First-principles data

According to DFT (r2SCAN), an oxygen divacancy in θ-Al₂O₃ has a binding energy (positive if they attract) (v_O(0) + v_O(+2) → v_O–v_O(+2)) of 0.37 eV, a binding energy (positive if they attract) (v_O(0) + v_O(0) → v_O–v_O(0)) of 0.08 eV and a binding energy (positive if they attract) (v_O(-1) + v_O(0) → v_O–v_O(-1)) of 0.25 eV.

At the hybrid DFT (HSE06) level, an aluminum–oxygen divacancy in rhombohedral LaAlO₃ (R-3c, #167) (remark: the host may rearrange around v_Al–v_O(+3); the host may rearrange around v_Al(+2); a lower state of v_Al(+2) may be missing; a level of v_Al–v_O may be missing) shows a binding energy (positive if they attract) (Fermi level at the valence band's top) of 0.81 eV.

At the DFT (r2SCAN) level, C incorporated on the N sublattice next to a N monovacancy in h-BN (P6₃/mmc, #194) (remark: C_N–v_N(0) is lower with its parts further apart) shows a binding energy (positive if they attract) (C_N(-1) + v_N(+1) → C_N–v_N(0)) of 1.53 eV.

According to hybrid DFT (HSE06), P incorporated on the Ge sublattice next to Y incorporated on the Ge sublattice in α-quartz GeO₂ (remark: the host may rearrange around P_Ge(-1); Y_Ge can rearrange into a lower defect) has a binding energy (positive if they attract) (Fermi level at the conduction band's bottom) of 0.97 eV.